Relaxed structures from a DFT study of Os at the coincidence interface of Cu(111) with β-Si3N4(0001)

They can include metastable forms and reference structures, such as a clean host or a free molecule. Learned potentials proposed many of the starting structures, and made any amorphous part.

A periodic cell (Cu107Os), relaxed in r2SCAN:
108
Lattice="10.727 0 0 0 10.727 0 0 0 10.727" pbc="T T T"
Cu 0.008 0 -0.001
Cu 3.567 -0.001 0.001
Os 7.151 0 0
Cu 1.788 1.791 0
Cu 5.342 1.807 0.001
Cu 0.004 3.58 -0.001
Cu 3.569 3.581 0.001
Cu 7.15 3.584 0
Cu 1.787 5.363 0
Cu 5.361 5.363 0.001
Cu 8.941 5.363 -0.001
Cu 0.005 7.146 0
Cu 3.571 7.146 0.001
Cu 7.152 7.142 0
Cu 1.787 8.936 0
Cu 5.345 8.919 0.002
Cu 8.96 8.92 0
Cu 1.787 0 1.791
Cu 5.343 -0.001 1.807
Cu 8.956 0.001 1.805
Cu 0.005 1.791 1.791
Cu 3.569 1.791 1.792
Cu 7.147 1.808 1.806
Cu 1.787 3.578 1.79
Cu 5.358 3.582 1.792
Cu 8.941 3.581 1.792
Cu 0.001 5.363 1.79
Cu 3.571 5.364 1.79
Cu 7.15 5.363 1.791
Cu 5.36 7.145 1.793
Cu 8.942 7.144 1.792
Cu 1.786 7.15 1.79
Cu 0.004 8.936 1.792
Cu 3.569 8.934 1.792
Cu 7.151 8.919 1.807
Cu 0.004 0 3.581
Cu 7.15 0.001 3.583
Cu 1.786 1.791 3.578
Cu 5.359 1.791 3.583
Cu 8.94 1.791 3.58
Cu 0 3.578 3.577
Cu 3.573 3.578 3.577
Cu 7.15 3.581 3.581
Cu 1.787 5.364 3.577
Cu 5.361 5.362 3.579
Cu 8.941 5.364 3.579
Cu 0.001 7.149 3.577
Cu 3.574 7.149 3.579
Cu 7.15 7.146 3.582
Cu 1.788 8.935 3.58
Cu 5.36 8.936 3.582
Cu 8.941 8.937 3.58
Cu 3.569 10.726 3.582
Cu 1.787 0 5.364
Cu 5.36 0 5.364
Cu 8.941 0 5.363
Cu 0 1.791 5.362
Cu 3.573 1.79 5.364
Cu 7.151 1.79 5.363
Cu 1.787 3.578 5.363
Cu 5.361 3.576 5.364
Cu 8.94 3.578 5.364
Cu 0.001 5.364 5.363
Cu 3.574 5.362 5.364
Cu 7.151 5.363 5.364
Cu 1.788 7.149 5.364
Cu 5.361 7.148 5.363
Cu 8.941 7.151 5.363
Cu 0.002 8.937 5.364
Cu 3.575 8.936 5.365
Cu 7.151 8.936 5.364
Cu 0.005 0.001 7.145
Cu 3.57 0 7.147
Cu 7.152 -0.001 7.144
Cu 1.786 1.791 7.147
Cu 5.361 1.79 7.147
Cu 8.942 1.791 7.145
Cu 0.001 3.578 7.148
Cu 3.574 3.577 7.15
Cu 7.152 3.581 7.145
Cu 5.361 5.363 7.148
Cu 8.941 5.365 7.148
Cu 3.574 7.149 7.15
Cu 7.151 7.146 7.146
Cu 1.788 8.936 7.149
Cu 5.361 8.936 7.147
Cu 8.943 8.936 7.145
Cu 1.788 5.363 7.15
Cu 0.002 7.149 7.15
Cu 1.787 0 8.936
Cu 8.959 0 8.92
Cu 0.006 1.792 8.935
Cu 3.57 1.79 8.935
Cu 7.151 1.807 8.92
Cu 1.789 3.576 8.937
Cu 5.36 3.582 8.935
Cu 8.942 3.582 8.934
Cu 0.003 5.362 8.937
Cu 3.574 5.363 8.937
Cu 7.151 5.364 8.936
Cu 1.787 7.148 8.937
Cu 5.36 7.146 8.936
Cu 8.943 7.145 8.935
Cu 0.006 8.936 8.935
Cu 3.57 8.935 8.936
Cu 7.155 8.919 8.922
Cu 5.345 10.725 8.922
Cu 8.956 1.808 10.725

A periodic cell (Cu108Os), relaxed in r2SCAN:
109
Lattice="10.727 0 0 0 10.727 0 0 0 10.727" pbc="T T T"
Cu 0.073 7.191 0.083
Cu 3.497 7.188 0.08
Os 1.785 0.034 1.794
Cu 5.439 0.116 1.793
Cu 8.856 0.112 1.794
Cu 7.148 1.832 1.793
Cu 10.695 1.847 1.794
Cu 3.596 1.851 1.791
Cu 1.781 3.628 1.793
Cu 5.443 3.553 1.792
Cu 8.849 3.55 1.792
Cu 3.84 5.264 1.791
Cu 10.447 5.262 1.793
Cu 7.148 5.403 1.792
Cu 1.778 6.092 1.793
Cu 5.39 7.2 1.792
Cu 8.905 7.201 1.794
Cu 1.79 8.192 1.793
Cu 7.145 8.995 1.793
Cu 3.828 9.125 1.792
Cu 10.475 9.122 1.797
Cu 0.072 7.188 3.506
Cu 3.495 7.187 3.504
Cu 7.147 0.049 3.612
Cu 3.613 0.089 3.622
Cu 10.678 0.086 3.624
Cu 5.386 1.84 3.612
Cu 8.908 1.839 3.613
Cu 1.78 1.85 3.605
Cu 3.601 3.594 3.612
Cu 7.147 3.625 3.612
Cu 10.69 3.595 3.613
Cu 5.393 5.413 3.62
Cu 8.898 5.414 3.622
Cu 7.145 7.201 3.589
Cu 5.39 8.986 3.618
Cu 8.903 8.984 3.617
Cu 1.781 9.123 3.834
Cu 1.783 5.264 3.855
Cu 5.379 0.045 5.388
Cu 8.914 0.045 5.39
Cu 1.782 0.115 5.447
Cu 3.601 1.839 5.394
Cu 7.146 1.839 5.389
Cu 10.692 1.84 5.396
Cu 5.377 3.63 5.387
Cu 8.916 3.629 5.388
Cu 3.611 5.414 5.405
Cu 7.146 5.427 5.388
Cu 10.682 5.412 5.406
Cu 1.782 7.201 5.4
Cu 5.348 7.201 5.357
Cu 8.947 7.2 5.359
Cu 3.606 8.985 5.399
Cu 7.148 8.973 5.387
Cu 10.687 8.985 5.402
Cu 1.783 3.552 5.454
Cu 3.602 0.049 7.155
Cu 7.147 0.039 7.156
Cu 10.693 0.05 7.157
Cu 1.783 1.832 7.157
Cu 5.378 1.839 7.154
Cu 8.915 1.837 7.157
Cu 3.602 3.625 7.156
Cu 7.146 3.634 7.156
Cu 10.691 3.622 7.157
Cu 1.784 5.403 7.157
Cu 5.378 5.428 7.156
Cu 8.916 5.426 7.157
Cu 3.579 7.202 7.156
Cu 7.148 7.201 7.157
Cu 10.715 7.2 7.157
Cu 1.783 8.995 7.156
Cu 5.376 8.974 7.155
Cu 8.92 8.973 7.159
Cu 5.38 0.046 8.922
Cu 8.916 0.045 8.925
Cu 1.785 0.113 8.866
Cu 3.602 1.839 8.916
Cu 7.147 1.837 8.922
Cu 10.693 1.837 8.92
Cu 1.784 3.552 8.859
Cu 5.378 3.629 8.924
Cu 8.917 3.628 8.925
Cu 3.612 5.415 8.907
Cu 7.148 5.426 8.925
Cu 10.683 5.413 8.908
Cu 1.784 7.201 8.914
Cu 3.609 8.985 8.91
Cu 7.148 8.974 8.928
Cu 10.689 8.985 8.914
Cu 5.349 7.201 8.955
Cu 8.948 7.201 8.956
Cu 1.785 5.266 10.458
Cu 1.789 9.123 10.48
Cu 7.146 0.05 10.701
Cu 3.616 0.087 10.689
Cu 10.683 0.084 10.692
Cu 1.785 1.848 10.706
Cu 5.386 1.841 10.7
Cu 8.91 1.837 10.7
Cu 3.602 3.595 10.698
Cu 7.149 3.623 10.7
Cu 10.692 3.594 10.7
Cu 5.396 5.412 10.692
Cu 8.901 5.413 10.691
Cu 7.147 7.2 10.724
Cu 5.392 8.985 10.694
Cu 8.904 8.985 10.698

A periodic cell (Cu59N32OsSi24), relaxed in r2SCAN with the first 23 atoms held:
116
Lattice="7.5849 0 0 -3.7924 6.5687 0 0 0 25.8632" pbc="T T T"
N 2.398 0.211 22.353
N 6.218 1.977 22.353
Si 0.215 2.674 22.405
N 0.006 4.386 22.438
N 2.779 4.402 22.353
Si -1.581 5.061 22.405
Si 1.384 5.423 22.405
Si 2.376 1.151 23.797
Si 5.415 1.488 23.797
N 1.024 2.183 23.835
N 3.799 2.197 23.798
Si 3.604 3.951 23.797
N -2.411 4.607 23.835
N 1.406 6.37 23.835
Cu 0.073 2.855 25.473
Cu -1.353 5.094 25.473
Cu 1.299 5.21 25.473
Cu 3.699 0.677 25.832
Cu 5.165 2.87 25.832
Cu 2.532 3.043 25.832
Cu 1.276 0.68 25.851
Cu 6.373 0.77 25.851
Cu 3.747 5.14 25.851
Cu 0.015 4.388 1.671
Cu 1.276 2.211 1.95
Cu -2.502 4.386 1.943
Cu 0.011 0.009 2.004
Cu -1.206 2.218 1.96
Cu 3.805 2.2 1.98
Cu 2.503 4.416 1.961
Cu -1.256 6.529 1.962
Cu 1.269 6.567 1.95
Cu 0.022 1.479 4.02
Cu 2.543 1.457 4.005
Cu 5.083 1.472 4.008
Cu -1.229 3.676 3.97
Cu 1.264 3.672 3.979
Cu 3.807 3.672 4.001
Cu -2.507 5.843 4.023
Cu 0.019 5.831 3.98
Cu 2.538 5.849 4.025
Cu 2.548 2.931 6.038
Cu 5.081 2.945 6.049
Cu 1.284 0.744 6.07
Cu 3.816 0.739 6.067
Cu 6.343 0.743 6.07
Cu 0.017 2.944 6.061
Cu -1.239 5.123 6.073
Cu 1.277 5.127 6.072
Cu 3.817 5.125 6.07
Cu 0.025 0.007 8.126
Cu 5.087 0.027 8.135
Cu -1.253 2.211 8.115
Cu 1.29 2.204 8.096
Cu 3.819 2.211 8.117
Cu -2.511 4.403 8.13
Cu 0.021 4.403 8.139
Cu 2.559 4.385 8.099
Cu 2.545 0.024 8.151
Cu 0.027 1.492 10.135
Cu 1.272 3.654 10.14
Cu 2.554 1.517 10.193
Cu 5.061 1.493 10.217
Cu -1.236 3.698 10.167
Cu 3.83 3.67 10.194
Cu 2.538 5.792 10.173
Cu -2.486 5.872 10.232
Cu 0.045 5.862 10.193
Os 6.293 0.731 12.211
Cu 1.205 0.949 12.245
Cu 2.491 3.04 12.222
Cu 3.944 5.181 12.25
Cu 3.733 0.749 12.258
Cu 5.16 3.083 12.263
N 0.045 4.425 13.445
N 2.414 0.17 13.636
Si 0.256 2.684 13.607
Si -1.605 5.013 13.604
Si 1.435 5.562 13.566
N 6.187 2.103 13.713
N 2.724 4.389 13.655
N 3.762 2.2 15.018
Si 2.388 1.148 15.07
Si 5.343 1.53 15.126
N 0.997 2.177 15.107
Si 3.578 3.922 15.077
N -2.41 4.601 15.114
N 1.398 6.385 15.13
N 2.378 0.228 16.547
N 0 4.389 16.52
N 6.186 1.983 16.571
Si 0.187 2.675 16.555
N 2.79 4.402 16.553
Si -1.585 5.075 16.555
Si 1.388 5.417 16.555
Si 2.401 1.169 18.001
Si 5.372 1.51 18.019
N 0.999 2.183 18.009
N 3.788 2.197 17.999
Si 3.595 3.914 18.004
N -2.41 4.62 18.014
N 1.406 6.357 18.017
N 2.384 0.225 19.457
N 6.206 1.964 19.466
Si 0.201 2.673 19.471
N 0.001 4.386 19.473
N 2.79 4.402 19.46
Si -1.583 5.071 19.47
Si 1.386 5.416 19.472
Si 2.406 1.169 20.908
Si 5.379 1.506 20.914
N 1.008 2.186 20.924
N 3.796 2.196 20.934
Si 3.602 3.913 20.909
N -2.404 4.617 20.926
N 1.406 6.356 20.927

A periodic cell (Cu59N32OsSi24), relaxed in r2SCAN with the first 23 atoms held:
116
Lattice="7.5849 0 0 -3.7924 6.5687 0 0 0 25.8632" pbc="T T T"
N 2.398 0.211 22.353
N 6.218 1.977 22.353
Si 0.215 2.674 22.405
N 0.006 4.386 22.438
N 2.779 4.402 22.353
Si -1.581 5.061 22.405
Si 1.384 5.423 22.405
Si 2.376 1.151 23.797
Si 5.415 1.488 23.797
N 1.024 2.183 23.835
N 3.799 2.197 23.798
Si 3.604 3.951 23.797
N -2.411 4.607 23.835
N 1.406 6.37 23.835
Cu 0.073 2.855 25.473
Cu -1.353 5.094 25.473
Cu 1.299 5.21 25.473
Cu 3.699 0.677 25.832
Cu 5.165 2.87 25.832
Cu 2.532 3.043 25.832
Cu 1.276 0.68 25.851
Cu 6.373 0.77 25.851
Cu 3.747 5.14 25.851
Cu -0.009 4.387 1.675
Cu 1.248 2.212 1.944
Cu 7.578 0.008 2.006
Cu -1.232 2.214 1.969
Cu 3.784 2.198 1.984
Cu -2.528 4.383 1.952
Cu 2.48 4.414 1.963
Cu -1.278 6.528 1.961
Cu 1.245 6.567 1.951
Cu -0.026 1.477 4.028
Cu 2.49 1.458 4.003
Cu 5.038 1.469 4.016
Cu -1.279 3.672 3.984
Cu 1.213 3.669 3.978
Cu 3.757 3.67 4.016
Cu -2.553 5.844 4.031
Cu -0.028 5.831 3.983
Cu 2.492 5.852 4.024
Cu 1.206 0.743 6.087
Cu 3.746 0.742 6.057
Cu 6.278 0.744 6.087
Cu -0.048 2.938 6.076
Cu 2.473 2.929 6.052
Cu 5.014 2.94 6.067
Cu -1.308 5.122 6.074
Cu 1.212 5.12 6.068
Cu 3.746 5.129 6.077
Cu 2.46 0.031 8.13
Cu 4.996 0.024 8.114
Cu 1.197 2.2 8.133
Cu 3.735 2.207 8.117
Cu 6.258 2.213 8.15
Cu -0.066 4.393 8.131
Cu 2.477 4.381 8.119
Cu 4.992 4.406 8.128
Cu 7.51 0.014 8.178
Cu -0.094 5.848 10.143
Cu 2.469 1.511 10.205
Cu 4.964 1.5 10.221
Cu -1.34 3.695 10.174
Cu 1.161 3.662 10.177
Cu 3.744 3.652 10.211
Cu -2.566 5.875 10.208
Cu -0.072 1.52 10.256
Os 2.418 5.838 10.272
Cu 3.777 0.62 12.231
Cu 1.186 0.878 12.243
Cu 2.396 3.013 12.229
Cu 3.969 5.107 12.241
Cu 6.229 0.644 12.279
Cu 5.141 2.978 12.267
N 0.013 4.399 13.499
N 2.432 0.161 13.638
Si 0.296 2.674 13.62
Si -1.631 5.011 13.614
Si 1.386 5.481 13.605
N 6.262 2.042 13.66
N 2.728 4.386 13.656
N 3.811 2.191 14.99
Si 2.43 1.146 15.069
Si 5.41 1.527 15.078
N 1.044 2.183 15.122
Si 3.588 3.908 15.078
N -2.411 4.601 15.126
N 1.419 6.376 15.109
N 2.407 0.225 16.548
N 0.014 4.386 16.522
N 6.216 1.968 16.554
Si 0.214 2.671 16.558
N 2.798 4.393 16.552
Si -1.571 5.072 16.558
Si 1.401 5.414 16.551
Si 2.419 1.167 18.001
Si 5.39 1.51 18.003
N 1.016 2.18 18.015
N 3.805 2.196 17.99
Si 3.606 3.912 18.003
N -2.399 4.621 18.014
N 1.42 6.357 18.009
N 2.396 0.224 19.458
N 6.215 1.963 19.459
Si 0.21 2.671 19.471
N 0.01 4.385 19.471
N 2.798 4.402 19.458
Si -1.574 5.07 19.472
Si 1.394 5.416 19.468
Si 2.411 1.17 20.909
Si 5.384 1.506 20.908
N 1.012 2.185 20.926
N 3.8 2.197 20.931
Si 3.606 3.914 20.909
N -2.4 4.617 20.925
N 1.411 6.355 20.924

A periodic cell (Cu59N32OsSi24), relaxed in r2SCAN with the first 23 atoms held:
116
Lattice="7.5849 0 0 -3.7924 6.5687 0 0 0 25.8632" pbc="T T T"
N 2.398 0.211 22.353
N 6.218 1.977 22.353
Si 0.215 2.674 22.405
N 0.006 4.386 22.438
N 2.779 4.402 22.353
Si -1.581 5.061 22.405
Si 1.384 5.423 22.405
Si 2.376 1.151 23.797
Si 5.415 1.488 23.797
N 1.024 2.183 23.835
N 3.799 2.197 23.798
Si 3.604 3.951 23.797
N -2.411 4.607 23.835
N 1.406 6.37 23.835
Cu 0.073 2.855 25.473
Cu -1.353 5.094 25.473
Cu 1.299 5.21 25.473
Cu 3.699 0.677 25.832
Cu 5.165 2.87 25.832
Cu 2.532 3.043 25.832
Cu 1.276 0.68 25.851
Cu 6.373 0.77 25.851
Cu 3.747 5.14 25.851
Cu -0.001 4.392 1.67
Cu 5.045 0.005 1.95
Cu 1.257 2.217 1.944
Cu -2.521 4.389 1.946
Cu 0 0.014 2.007
Cu -1.223 2.219 1.962
Cu 3.793 2.205 1.981
Cu 2.488 4.421 1.962
Cu -1.27 6.533 1.964
Cu -0.01 1.491 4.024
Cu 2.509 1.474 4.001
Cu 5.056 1.485 4.012
Cu -1.263 3.682 3.967
Cu 1.232 3.682 3.974
Cu 3.773 3.682 4.011
Cu -0.009 5.841 3.981
Cu -2.539 5.854 4.027
Cu 2.507 5.864 4.027
Cu 3.773 0.754 6.046
Cu 1.233 0.761 6.069
Cu 6.301 0.763 6.086
Cu -0.03 2.96 6.061
Cu 2.497 2.953 6.054
Cu 5.035 2.958 6.062
Cu -1.285 5.131 6.058
Cu 1.238 5.137 6.072
Cu 3.769 5.145 6.085
Cu 2.484 0.032 8.1
Cu 5.038 0.043 8.127
Cu 1.213 2.23 8.1
Cu 3.766 2.224 8.106
Cu 6.288 2.228 8.145
Cu -0.032 4.421 8.124
Cu 2.507 4.429 8.143
Cu 5.02 4.43 8.131
Cu 7.548 0.039 8.165
Cu -0.028 5.885 10.136
Cu -0.052 1.538 10.24
Cu 5.031 1.506 10.212
Os 2.496 1.563 10.195
Cu -1.288 3.727 10.17
Cu 1.201 3.737 10.159
Cu 3.807 3.72 10.213
Cu 2.487 5.869 10.24
Cu -2.532 5.897 10.252
Cu 3.769 0.624 12.238
Cu 6.225 0.625 12.245
Cu 2.447 3.018 12.236
Cu 1.184 0.88 12.284
Cu 5.144 2.999 12.258
Cu 3.929 5.128 12.258
N 0.016 4.389 13.486
Si 0.284 2.675 13.64
Si -1.631 4.987 13.616
Si 1.378 5.499 13.608
N 2.421 0.135 13.663
N 6.255 2.048 13.651
N 2.708 4.383 13.664
N 3.803 2.184 14.989
Si 2.426 1.133 15.079
Si 5.404 1.525 15.075
N 1.042 2.176 15.127
Si 3.577 3.902 15.08
N -2.417 4.585 15.127
N 1.413 6.377 15.122
N 0.009 4.383 16.519
N 2.399 0.218 16.556
N 6.212 1.967 16.552
Si 0.209 2.668 16.563
N 2.792 4.388 16.555
Si -1.578 5.065 16.559
Si 1.397 5.412 16.556
Si 2.415 1.163 18.005
Si 5.386 1.507 18.003
N 1.013 2.178 18.017
N 3.801 2.192 17.989
Si 3.602 3.908 18.006
N -2.403 4.615 18.016
N 1.417 6.354 18.013
N 2.393 0.222 19.461
N 6.212 1.961 19.459
Si 0.207 2.67 19.473
N 0.008 4.384 19.471
N 2.796 4.399 19.46
Si -1.577 5.068 19.473
Si 1.393 5.414 19.471
Si 2.409 1.169 20.91
Si 5.383 1.505 20.909
N 1.011 2.184 20.926
N 3.799 2.195 20.93
Si 3.605 3.912 20.91
N -2.401 4.615 20.926
N 1.411 6.355 20.925

A periodic cell (Cu59N32OsSi24), relaxed in r2SCAN with the first 23 atoms held:
116
Lattice="7.5849 0 0 -3.7924 6.5687 0 0 0 25.8632" pbc="T T T"
N 2.398 0.211 22.353
N 6.218 1.977 22.353
Si 0.215 2.674 22.405
N 0.006 4.386 22.438
N 2.779 4.402 22.353
Si -1.581 5.061 22.405
Si 1.384 5.423 22.405
Si 2.376 1.151 23.797
Si 5.415 1.488 23.797
N 1.024 2.183 23.835
N 3.799 2.197 23.798
Si 3.604 3.951 23.797
N -2.411 4.607 23.835
N 1.406 6.37 23.835
Cu 0.073 2.855 25.473
Cu -1.353 5.094 25.473
Cu 1.299 5.21 25.473
Cu 3.699 0.677 25.832
Cu 5.165 2.87 25.832
Cu 2.532 3.043 25.832
Cu 1.276 0.68 25.851
Cu 6.373 0.77 25.851
Cu 3.747 5.14 25.851
Cu 0.008 4.365 1.674
Cu 1.263 6.543 1.947
Cu -1.215 2.191 1.966
Cu 1.271 2.186 1.952
Cu 3.797 2.173 1.982
Cu -2.509 4.361 1.952
Cu 2.501 4.392 1.969
Cu -1.262 6.503 1.956
Cu -3.786 6.557 2.008
Cu 0.01 1.436 4.035
Cu 2.529 1.413 4.012
Cu 5.072 1.428 4.013
Cu -1.242 3.625 3.977
Cu 1.252 3.625 3.982
Cu 3.794 3.624 4.011
Cu -2.518 5.803 4.027
Cu 0.007 5.785 3.974
Cu 2.526 5.809 4.029
Cu 1.26 0.682 6.087
Cu 3.797 0.67 6.058
Cu 6.324 0.681 6.088
Cu 0 2.879 6.085
Cu 2.524 2.873 6.054
Cu 5.066 2.877 6.064
Cu -1.256 5.049 6.057
Cu 1.26 5.059 6.07
Cu 3.795 5.066 6.074
Cu 1.264 2.126 8.131
Cu 3.792 2.119 8.102
Cu 2.531 4.325 8.125
Cu 5.054 4.317 8.121
Cu -1.269 6.488 8.109
Cu 1.269 6.503 8.139
Cu 6.322 2.117 8.161
Cu 0.002 4.316 8.151
Cu 3.784 6.504 8.165
Cu 2.532 1.339 10.142
Cu 5.044 1.379 10.206
Cu -1.27 3.582 10.189
Cu 1.249 3.581 10.194
Cu 3.801 3.56 10.165
Cu -2.524 5.742 10.195
Cu 0.005 5.75 10.181
Cu 0.016 1.404 10.262
Cu 2.508 5.748 10.252
Cu 1.218 0.589 12.231
Cu 6.276 0.558 12.241
Os 2.398 2.827 12.203
Cu 3.95 4.966 12.228
Cu 3.808 0.647 12.254
Cu 5.119 2.846 12.283
N -0.04 4.427 13.526
N 6.347 2.007 13.625
Si 0.365 2.725 13.597
N 2.655 4.362 13.633
Si -1.654 5.058 13.628
Si 1.315 5.52 13.603
N 2.481 0.182 13.7
N 3.84 2.217 14.989
Si 2.445 1.184 15.097
Si 5.454 1.544 15.051
N 1.062 2.216 15.138
Si 3.568 3.924 15.079
N -2.448 4.643 15.121
N 1.433 6.395 15.113
N 6.224 1.987 16.547
N 0.002 4.409 16.52
N 2.412 0.246 16.561
Si 0.219 2.693 16.56
N 2.783 4.404 16.552
Si -1.581 5.096 16.555
Si 1.392 5.436 16.552
Si 2.418 1.184 18.011
Si 5.391 1.526 17.995
N 1.017 2.2 18.021
N 3.806 2.212 17.988
Si 3.601 3.926 18.002
N -2.407 4.638 18.01
N 1.421 6.372 18.012
N 2.394 0.234 19.461
N 6.213 1.974 19.457
Si 0.208 2.683 19.474
N 0.007 4.397 19.47
N 2.795 4.411 19.458
Si -1.577 5.081 19.47
Si 1.393 5.427 19.468
Si 2.41 1.175 20.912
Si 5.384 1.511 20.907
N 1.011 2.191 20.927
N 3.799 2.202 20.931
Si 3.605 3.919 20.907
N -2.401 4.622 20.923
N 1.411 6.361 20.926

A periodic cell (Cu59N32OsSi24, net moment 0.2 μB), relaxed in r2SCAN with the first 23 atoms held:
116
Lattice="7.5849 0 0 -3.7924 6.5687 0 0 0 25.8632" pbc="T T T"
N 2.398 0.211 22.353
N 6.218 1.977 22.353
Si 0.215 2.674 22.405
N 0.006 4.386 22.438
N 2.779 4.402 22.353
Si -1.581 5.061 22.405
Si 1.384 5.423 22.405
Si 2.376 1.151 23.797
Si 5.415 1.488 23.797
N 1.024 2.183 23.835
N 3.799 2.197 23.798
Si 3.604 3.951 23.797
N -2.411 4.607 23.835
N 1.406 6.37 23.835
Cu 0.073 2.855 25.473
Cu -1.353 5.094 25.473
Cu 1.299 5.21 25.473
Cu 3.699 0.677 25.832
Cu 5.165 2.87 25.832
Cu 2.532 3.043 25.832
Cu 1.276 0.68 25.851
Cu 6.373 0.77 25.851
Cu 3.747 5.14 25.851
Cu 0.003 4.371 1.673
Cu 1.265 2.191 1.95
Cu 1.259 6.547 1.947
Cu -1.22 2.198 1.969
Cu 3.794 2.181 1.984
Cu -2.512 4.365 1.951
Cu 2.498 4.399 1.967
Cu -1.266 6.509 1.959
Cu 3.794 6.563 2.005
Cu -0.001 1.444 4.03
Cu 2.518 1.426 4.013
Cu 5.06 1.435 4.014
Cu -1.256 3.64 3.983
Cu 1.241 3.637 3.973
Cu 3.783 3.636 4.015
Cu -2.531 5.812 4.024
Cu -0.004 5.797 3.976
Cu 2.517 5.82 4.03
Cu 1.248 0.699 6.088
Cu 3.783 0.691 6.066
Cu 6.312 0.695 6.087
Cu -0.011 2.891 6.064
Cu 2.51 2.889 6.056
Cu 5.048 2.894 6.063
Cu -1.275 5.077 6.066
Cu 1.25 5.078 6.063
Cu 3.78 5.077 6.086
Cu 1.25 2.138 8.128
Cu 3.784 2.143 8.119
Cu 6.295 2.134 8.132
Cu -0.023 4.34 8.103
Cu 5.036 4.338 8.135
Cu -1.285 6.526 8.137
Cu 1.256 6.527 8.137
Cu 2.514 4.332 8.154
Cu 3.774 6.514 8.156
Cu -0.059 1.378 10.214
Cu 2.547 1.394 10.205
Cu 5.022 1.404 10.21
Os 1.212 3.548 10.217
Cu -1.294 3.607 10.168
Cu 3.804 3.591 10.236
Cu -2.516 5.794 10.239
Cu -0.011 5.768 10.167
Cu 2.494 5.757 10.267
Cu 3.795 0.604 12.237
Cu 6.251 0.599 12.247
Cu 1.187 0.886 12.23
Cu 5.164 2.96 12.248
Cu 2.451 2.993 12.294
Cu 3.955 5.104 12.251
N -0.005 4.412 13.508
N 2.421 0.183 13.637
N 6.267 2.034 13.646
Si 0.287 2.69 13.614
Si -1.644 5.031 13.606
Si 1.358 5.505 13.626
N 2.714 4.423 13.67
N 3.806 2.214 14.979
Si 2.426 1.163 15.068
Si 5.406 1.544 15.072
N 1.041 2.201 15.116
Si 3.582 3.933 15.083
N -2.416 4.616 15.12
N 1.403 6.396 15.126
N 2.402 0.239 16.545
N 0.01 4.4 16.522
N 6.212 1.983 16.55
Si 0.21 2.685 16.556
N 2.793 4.408 16.557
Si -1.575 5.086 16.555
Si 1.395 5.429 16.56
Si 2.416 1.177 18
Si 5.388 1.521 18.002
N 1.013 2.19 18.012
N 3.803 2.207 17.986
Si 3.605 3.923 18.005
N -2.401 4.631 18.011
N 1.417 6.368 18.016
N 2.394 0.231 19.455
N 6.213 1.971 19.459
Si 0.209 2.678 19.471
N 0.009 4.392 19.47
N 2.797 4.408 19.459
Si -1.575 5.077 19.47
Si 1.393 5.423 19.471
Si 2.41 1.173 20.909
Si 5.384 1.51 20.909
N 1.011 2.188 20.924
N 3.8 2.2 20.93
Si 3.606 3.917 20.909
N -2.4 4.621 20.923
N 1.411 6.359 20.926

A periodic cell (Cu60N32OsSi24), relaxed in r2SCAN with the first 23 atoms held:
117
Lattice="7.5849 0 0 -3.7924 6.5687 0 0 0 25.8632" pbc="T T T"
N 2.398 0.211 22.353
N 6.218 1.977 22.353
Si 0.215 2.674 22.405
N 0.006 4.386 22.438
N 2.779 4.402 22.353
Si -1.581 5.061 22.405
Si 1.384 5.423 22.405
Si 2.376 1.151 23.797
Si 5.415 1.488 23.797
N 1.024 2.183 23.835
N 3.799 2.197 23.798
Si 3.604 3.951 23.797
N -2.411 4.607 23.835
N 1.406 6.37 23.835
Cu 0.073 2.855 25.473
Cu -1.353 5.094 25.473
Cu 1.299 5.21 25.473
Cu 3.699 0.677 25.832
Cu 5.165 2.87 25.832
Cu 2.532 3.043 25.832
Cu 1.276 0.68 25.851
Cu 6.373 0.77 25.851
Cu 3.747 5.14 25.851
Cu 0.006 4.386 1.659
Cu -1.212 2.217 1.94
Cu 1.267 2.21 1.922
Cu -2.508 4.381 1.923
Cu 2.494 4.416 1.939
Cu -1.263 6.524 1.94
Cu 1.259 6.566 1.924
Cu 0.006 0.007 1.984
Cu 3.799 2.196 1.965
Cu -1.244 3.671 3.936
Cu 1.25 3.665 3.934
Cu 0.005 5.827 3.937
Cu 0.007 1.476 3.976
Cu 2.526 1.458 3.969
Cu 5.071 1.468 3.972
Cu 3.79 3.668 3.97
Cu -2.521 5.839 3.975
Cu 2.523 5.847 3.975
Cu 1.252 0.735 6.004
Cu 3.797 0.738 6.004
Cu 6.331 0.732 6.007
Cu 0 2.929 5.997
Cu 2.527 2.926 6.003
Cu 5.057 2.932 6.003
Cu -1.265 5.12 5.997
Cu 1.266 5.118 5.996
Cu 3.795 5.131 6.006
Cu 2.497 0.034 8.03
Cu 5.082 0.022 8.034
Cu 1.256 2.171 8.031
Cu 6.311 2.167 8.036
Cu -0.005 4.391 7.995
Cu 2.558 4.4 8.033
Cu 5.03 4.41 8.033
Cu -0.005 0.01 8.114
Cu 3.789 2.199 8.082
Cu 1.307 3.642 9.946
Cu -0.019 5.908 9.947
Cu -1.309 3.629 9.951
Cu -0.036 1.492 10.196
Cu 2.517 1.506 10.166
Cu 5.022 1.455 10.171
Cu 3.818 3.647 10.169
Cu 2.513 5.812 10.2
Cu -2.503 5.866 10.198
Os 0.004 4.401 11.865
Cu 3.721 0.514 12.171
Cu 6.228 0.598 12.217
Cu 1.177 0.888 12.217
Cu 5.293 3.001 12.174
Cu 2.352 3.1 12.173
Cu 3.955 5.119 12.219
N 2.352 0.229 13.677
N 6.221 1.944 13.676
Si 0.205 2.654 13.696
N 2.806 4.427 13.68
Si -1.605 5.084 13.696
Si 1.409 5.431 13.697
N 0.002 4.392 13.974
Si 2.412 1.169 15.117
Si 5.38 1.518 15.117
N 3.795 2.198 15.05
Si 3.594 3.911 15.118
N 1.023 2.178 15.158
N -2.424 4.611 15.158
N 1.411 6.379 15.158
N 2.403 0.224 16.578
N 6.203 1.981 16.578
Si 0.201 2.676 16.596
N 0.004 4.389 16.608
N 2.782 4.392 16.579
Si -1.579 5.074 16.595
Si 1.389 5.416 16.596
Si 2.415 1.165 18.026
Si 5.382 1.519 18.026
N 1.012 2.175 18.038
N 3.797 2.198 18.018
Si 3.592 3.911 18.026
N -2.416 4.622 18.039
N 1.417 6.367 18.039
N 2.395 0.22 19.474
N 6.211 1.972 19.475
Si 0.207 2.675 19.488
N 0.005 4.387 19.495
N 2.786 4.401 19.475
Si -1.579 5.068 19.488
Si 1.387 5.419 19.488
Si 2.411 1.17 20.917
Si 5.381 1.509 20.917
N 1.013 2.184 20.934
N 3.798 2.197 20.939
Si 3.602 3.912 20.917
N -2.406 4.615 20.934
N 1.408 6.361 20.934
